Simulation summary

| formula | symmetry | system | method | result | measured |
|---|---|---|---|---|---|
| Sc2FeGa4Ge2 | I4/mmm | - | MACE-MPA-0 (machine-learned potential) | C44 35.40 GPa; isotropic Poisson ratio (VRH) 0.290; longitudinal acoustic velocity (polycrystalline average) 4.921 km/s; polycrystalline transverse sound velocity 2.675 km/s; Debye temperature derived from elastic moduli 342.4 K | - |
| TiMoReS6 (titanium molybdenum rhenium sulfide) | Cm | +1.2% strain applied along the [100] axis | r2SCAN+D3(BJ) | electronic density of states near the Fermi level (within about 0.2 eV) 0.172 states/eV per atom; energy difference ΔE with respect to the unstrained lattice 0.226 meV per atom; uniaxial stress (tension positive) 0.428 GPa | - |
| MoTe2 (molybdenum telluride) | P2_1/m | +2.25% [001]/[010] shear strain | r2SCAN+D3(BJ) | electronic density of states near the Fermi level (within about 0.4 eV) 0.304 states/eV per atom; energy difference ΔE with respect to the unstrained lattice 1.011 meV per atom; shear stress 0.559 GPa | - |
| BeTe | F-43m | -2.4% uniaxial strain along [110] | PBEsol | m_h* (harmonic average over directions) 0.274 mₑ; energy difference ΔE with respect to the unstrained lattice 4.634 meV per atom; uniaxial stress (tension positive) -2.724 GPa | - |
| LaAg2Si2 (lanthanum silver silicide) | I4/mmm | - | HSE06 | electronic density of states near the Fermi level (within about 0.2 eV) 0.204 states/eV per atom | - |
| BaSrScNbO6 | R3 | - | PBEsol | electron band mass 0.68 mₑ | - |
| CdGeP2 chalcopyrite | - | ε_biax = +3% in the (001) plane | LDA | computed direct band gap 0.452 eV | CdGeP2 (chalcopyrite, I-42d): band gap = 1.72 eV (300 K, direct, undoped) |
| Mn4Co8ZnIn3 intermetallic | Pm-3m | ε_biax = -1% in the (110) plane | PBEsol | magnetic moment 1.01 μB per atom | - |
| Co7Ni2 intermetallic | P-31m | - | r2SCAN | polycrystalline transverse sound velocity 3.275 km/s; Debye temperature derived from elastic moduli 494.9 K | - |
| CaAgTeF | P4/nmm | +0.5% strain applied along the [001] axis | AM05 | electron band mass 0.21 mₑ | - |
| ordered Sn0.75Ge0.25Se2 | P-3m1 | - | r2SCAN+D3(BJ) | formation enthalpy -0.36 eV atom⁻¹ | - |
| AlB3As4 | R3m | +3% uniaxial strain along [1-100], other dimensions held | r2SCAN | computed E_gap 0.37 eV | - |